First-principles data

At the rev-vdW-DF2 level, pseudomorphic ruthenium on rhenium (0001) (remark: the same calculation in r2SCAN+rVV10 missed its lab check on wetting) shows a ΔE per atom for adding monolayer 1 from unstrained bulk metal (< 0 for wetting) of -0.29 eV, a formation energy per atom of monolayer 2 relative to the unstrained bulk metal of 0.28 eV, a formation energy per atom of monolayer 3 relative to the unstrained bulk metal of 0.01 eV, a formation energy of the first monolayer per unit area, from the bulk metal and the bare substrate of -0.70 J/m^2, a mean adatom binding energy in the first ML, gas-phase atom reference (positive = bound) of 7.45 eV and a subsurface burial energy of the first monolayer, per atom (negative if burial is favored) of 0.27 eV. At the DFT (PBEsol) level, pseudomorphic aluminum on rhenium (0001) (remark: the same calculation in r2SCAN+rVV10 missed its lab check on wetting) shows a ΔE per atom for adding monolayer 1 from unstrained bulk metal (< 0 for wetting) of -0.94 eV, a formation energy per atom of monolayer 2 relative to the unstrained bulk metal of -0.11 eV, a formation energy per atom of monolayer 3 relative to the unstrained bulk metal of 0.07 eV, a formation energy of the first monolayer per unit area, from the bulk metal and the bare substrate of -2.30 J/m^2, a mean adatom binding energy in the first ML, gas-phase atom reference (positive = bound) of 4.75 eV and a subsurface burial energy of the first monolayer, per atom (negative if burial is favored) of 0.87 eV. At the r²SCAN+rVV10 level, pseudomorphic hafnium on tungsten (100) (remark: this method missed its lab check on wetting; the slab's magnetism may be an artefact) shows a ΔE per atom for adding monolayer 1 from unstrained bulk metal (< 0 for wetting) of -1.69 eV, a formation energy per atom of monolayer 2 relative to the unstrained bulk metal of 0.16 eV, a formation energy per atom of monolayer 3 relative to the unstrained bulk metal of 0.11 eV, a formation energy of the first monolayer per unit area, from the bulk metal and the bare substrate of -2.72 J/m^2, a mean adatom binding energy in the first ML, gas-phase atom reference (positive = bound) of 8.38 eV and a subsurface burial energy of the first monolayer, per atom (negative if burial is favored) of 2.02 eV. At the RPBE level, pseudomorphic Nb on Rh(100) (remark: the same calculation in r2SCAN+rVV10 missed its lab check on wetting) shows a ΔE per atom for adding monolayer 1 from unstrained bulk metal (< 0 for wetting) of -0.12 eV, a formation energy per atom of monolayer 2 relative to the unstrained bulk metal of -0.13 eV, a formation energy per atom of monolayer 3 relative to the unstrained bulk metal of 0.21 eV, a formation energy of the first monolayer per unit area, from the bulk metal and the bare substrate of -0.27 J/m^2, a mean adatom binding energy in the first ML, gas-phase atom reference (positive = bound) of 6.51 eV and a subsurface burial energy of the first monolayer, per atom (negative if burial is favored) of -0.95 eV.